compound & case & theory & remark & result \\
\hline
Si$_{27}$C$_{18}$O$_{45}$H$_{54}$ model of porous organosilicate glass (SiCOH) with two methyls for every three silicon atoms & reaction Si-O + H2S → Si-SH + H-O of one molecule with one Si-O bond, at one 1.63 Å bond selected for a low product energy, attacked Si coordinated by 3 O and 1 C, leaving O by 2 Si, Si–O–Si angle 151° & transition-state theory on r2SCAN+rVV10 & not checked against measurements; the glass is a bond-switching model; rough, as the saddle's unstable mode wasn't resolved; no tunnelling or back reaction & common logarithm of the preexponential factor A in s⁻¹ (T = 25 °C, zero-point contribution included) 10.6; log10 of the first-order rate constant in s⁻¹ at 400 °C for a molecule adjacent to the bond -3.6; log10 of the number of reactions per bond per second at 400 °C when equilibrated with the gas at 1 bar -7.3; common logarithm of the preexponential factor A in s⁻¹ (T = 400 °C, zero-point contribution included) 10.6; log10 of the first-order rate constant in s⁻¹ at 900 °C for a molecule adjacent to the bond 2.5; log10 of the number of reactions per bond per second at 900 °C when equilibrated with the gas at 1 bar -2.0 \\
As$_2$Se$_3$ (amorphous) & reaction Se-Se + HCl → Se-Cl + H-Se of one molecule with one Se-Se bond, one 2.36 Å Se–Se bond picked for a low transition state, attacked Se bonded to 1 Se and 1 As, leaving Se bonded to 1 Se and 1 As at 99° to the bond & transition-state theory on r2SCAN+rVV10 & not checked against measurements; a learned potential made the glass; other bonds change too; the highest of 2 saddles; rough, as the saddle's unstable mode wasn't resolved; a higher saddle may lie on the way; no tunnelling or back reaction & common logarithm of the preexponential factor A in s⁻¹ (T = 25 °C, zero-point contribution included) 12.8; log10 of the first-order rate constant in s⁻¹ at 400 °C for a molecule adjacent to the bond 7.3; log10 of the number of reactions per bond per second at 400 °C when equilibrated with the gas at 1 bar -1.7; common logarithm of the preexponential factor A in s⁻¹ (T = 400 °C, zero-point contribution included) 12.9; log10 of the first-order rate constant in s⁻¹ at 900 °C for a molecule adjacent to the bond 9.7; log10 of the number of reactions per bond per second at 900 °C when equilibrated with the gas at 1 bar 1.6 \\
Si$_4$O$_5$N$_2$ (amorphous) & reaction Si-O + HBr → Si-Br + H-O of one molecule with one Si-O bond, single typical site: bond length 1.64 Å, Si under attack with 3 O and 1 N neighbors, departing O with 2 Si neighbors and a bond angle of 117° & transition-state theory on r2SCAN+rVV10 & not checked against measurements; a learned potential made the glass; rough, as the saddle's unstable mode wasn't resolved; no tunnelling or back reaction & common logarithm of the preexponential factor A in s⁻¹ (T = 900 °C, zero-point contribution included) 11.9 \\
methyl-terminated OSG (SiCOH) with Me/Si ≈ 0.33 (Si$_{30}$C$_{10}$O$_{55}$H$_{30}$ cell) & reaction Si-O + H2S → Si-SH + H-O of one molecule with one Si-O bond, one typical bond, r = 1.62 Å, θ(Si–O–Si) = 136°, nearest neighbors of attacked Si: 4 O, of leaving O: 2 Si & transition-state theory on r2SCAN+rVV10 & not checked against measurements; the glass is a bond-switching model; the highest of 2 saddles; rough, as the saddle's unstable mode wasn't resolved; no tunnelling or back reaction & common logarithm of the preexponential factor A in s⁻¹ (T = 900 °C, zero-point contribution included) 10.7 \\
fluorosilicate glass (SiOF) with 7% F (modelled as Si36F8O68) & reaction Si-O + HBr → Si-Br + H-O of one molecule with one Si-O bond, at one 1.63 Å bond picked for a low product, with the attacked Si bonded to 4 O, and the leaving O to 2 Si at an angle of 128° to the bond & transition-state theory on r2SCAN+rVV10 & not checked against measurements; the glass is a bond-switching model; the highest of 2 saddles; no tunnelling or back reaction & common logarithm of the preexponential factor A in s⁻¹ (T = 25 °C, zero-point contribution included) 11.0; log10 of the first-order rate constant in s⁻¹ at 400 °C for a molecule adjacent to the bond -4.8; log10 of the number of reactions per bond per second at 400 °C when equilibrated with the gas at 1 bar -13.3; common logarithm of the preexponential factor A in s⁻¹ (T = 400 °C, zero-point contribution included) 11.6; log10 of the first-order rate constant in s⁻¹ at 900 °C for a molecule adjacent to the bond 2.4; log10 of the number of reactions per bond per second at 900 °C when equilibrated with the gas at 1 bar -5.3 \\
carbon-doped oxide (SiCOH) with one CH3 per Si (amorphous Si$_{22}$C$_{22}$O$_{33}$H$_{66}$ model) & reaction Si-O + CH3OH → Si-OCH3 + H-O of one molecule with one Si-O bond, single typical site: bond length 1.63 Å, Si under attack with 3 O and 1 C neighbors, departing O with 2 Si neighbors and a bond angle of 148° & transition-state theory on r2SCAN+rVV10 & not checked against measurements; the glass is a bond-switching model; no tunnelling or back reaction & common logarithm of the preexponential factor A in s⁻¹ (T = 900 °C, zero-point contribution included) 12.0 \\
amorphous SiC:H dielectric whose H atomic fraction is 42% (represented by Si$_{40}$C$_{44}$H$_{60}$) & reaction Si-CH3 + CH3OH → Si-OCH3 + CH4 of one molecule with one Si-CH3 bond, at a representative 1.89 Å Si–C bond, with the attacked Si coordinated by 4 C, and the leaving C by 3 H and 1 Si at 111°, 111° and 112° to that bond & transition-state theory on r2SCAN+rVV10 & not checked against measurements; the glass is a bond-switching model; no tunnelling or back reaction & common logarithm of the preexponential factor A in s⁻¹ (T = 25 °C, zero-point contribution included) 15.2; log10 of the first-order rate constant in s⁻¹ at 400 °C for a molecule adjacent to the bond -2.2; log10 of the number of reactions per bond per second at 400 °C when equilibrated with the gas at 1 bar -16.0; common logarithm of the preexponential factor A in s⁻¹ (T = 400 °C, zero-point contribution included) 14.1; log10 of the first-order rate constant in s⁻¹ at 900 °C for a molecule adjacent to the bond 4.4; log10 of the number of reactions per bond per second at 900 °C when equilibrated with the gas at 1 bar -7.4 \\
H-free amorphous silicon oxycarbide with 9 at.% C (Si$_{42}$C$_{10}$O$_{64}$ model) & reaction Si-C + HBr → Si-Br + H-C of one molecule with one Si-C bond, cleavage of one 1.88 Å bond chosen for a low-lying transition state, between an attacked Si bonded to 2 O and 2 C and a leaving C bonded to 4 Si at 87°, 109° and 139° to the cleaved bond & transition-state theory on r2SCAN+rVV10 & not checked against measurements; the glass is a bond-switching model; rough, as the saddle's unstable mode wasn't resolved; no tunnelling or back reaction & common logarithm of the preexponential factor A in s⁻¹ (T = 25 °C, zero-point contribution included) 11.2; log10 of the first-order rate constant in s⁻¹ at 400 °C for a molecule adjacent to the bond -1.8; log10 of the number of reactions per bond per second at 400 °C when equilibrated with the gas at 1 bar -5.5; common logarithm of the preexponential factor A in s⁻¹ (T = 400 °C, zero-point contribution included) 11.4; log10 of the first-order rate constant in s⁻¹ at 900 °C for a molecule adjacent to the bond 3.8; log10 of the number of reactions per bond per second at 900 °C when equilibrated with the gas at 1 bar -0.9 \\
amorphous SiBCN (hydrogen content 8 at.%, cell composition Si$_{28}$B$_{24}$N$_{54}$C$_8$H$_{10}$) & reaction B-C + CH3OH → B-OCH3 + H-C of one molecule with one B-C bond, at a representative 1.6 Å B–C bond, with the attacked B coordinated by 2 N and 1 C, and the leaving C by 4 B at 108°, 118° and 119° to that bond & transition-state theory on r2SCAN+rVV10 & not checked against measurements; the glass is a bond-switching model; no tunnelling or back reaction & common logarithm of the preexponential factor A in s⁻¹ (T = 25 °C, zero-point contribution included) 11.8; common logarithm of the preexponential factor A in s⁻¹ (T = 400 °C, zero-point contribution included) 10.8; common logarithm of the preexponential factor A in s⁻¹ (T = 900 °C, zero-point contribution included) 10.4 \\
a-SiCN:H with 21 at.% H (modeled as Si$_{46}$N$_{32}$C$_{26}$H$_{28}$) & reaction Si-H + H2 → Si-H + H2 of one molecule with one Si-H bond, single representative site, d(Si–H) = 1.46 Å, attacked Si coordination: 1 H + 3 N, leaving H coordination: 1 Si & transition-state theory on r2SCAN+rVV10 & not checked against measurements; the glass is a bond-switching model; other bonds change too; no tunnelling or back reaction & common logarithm of the preexponential factor A in s⁻¹ (T = 25 °C, zero-point contribution included) 12.3; common logarithm of the preexponential factor A in s⁻¹ (T = 400 °C, zero-point contribution included) 12.0; common logarithm of the preexponential factor A in s⁻¹ (T = 900 °C, zero-point contribution included) 11.8 \\
Nb$_2$O$_5$ (amorphous) & reaction Nb-O + CH3OH → Nb-OCH3 + H-O of one molecule with one Nb-O bond, one typical bond, r = 2.05 Å, θ(Nb–O–Nb) = 110°, nearest neighbors of attacked Nb: 7 O, of leaving O: 2 Nb & transition-state theory on r2SCAN+rVV10 & not checked against measurements; a learned potential made the glass; other bonds change too; includes the molecule's move from another atom, where it may react more easily; the attacked bond doesn't fully break; no tunnelling or back reaction & common logarithm of the preexponential factor A in s⁻¹ (T = 25 °C, zero-point contribution included) 14.0; common logarithm of the preexponential factor A in s⁻¹ (T = 400 °C, zero-point contribution included) 13.0; common logarithm of the preexponential factor A in s⁻¹ (T = 900 °C, zero-point contribution included) 12.7 \\
B- and P-doped silica glass with B:P:Si = 3:2:14 (simulated as Si$_{28}$B$_6$P$_4$O$_{75}$) & reaction B-O + HBr → B-Br + H-O of one molecule with one B-O bond, at a single typical bond 1.36 Å long, where the attacked boron has 3 B–O bonds and the leaving oxygen has 1 O–B and 1 O–Si bonds 137° apart & transition-state theory on r2SCAN+rVV10 & not checked against measurements; the glass is a bond-switching model; the attacked bond doesn't fully break; no tunnelling or back reaction & common logarithm of the preexponential factor A in s⁻¹ (T = 900 °C, zero-point contribution included) 13.1 \\